Calculated properties

* reaction Ru(cod)(CO)3* → Ru(cod)(CO)2* + CO* on Ru(0001), cod: 1,5-cyclooctadiene: rev-vdW-DF2 (remark: this method missed its lab check; the saddle is mainly another motion than the bond's breaking) transition-state energy referenced to the vapor-phase reactant -4.05 eV
* MoO2Br2* → MoOBr2* + O* on Mo(110) precovered with 23.2 B/nm², 1.12 nm² cell: rev-vdW-DF2 (remark: this method missed its lab check on clean surfaces' barriers) transition-state energy referenced to the vapor-phase reactant -1.67 eV, difference in gas-referenced transition-state energy between the covered and clean surfaces (covered − clean) 3.41 eV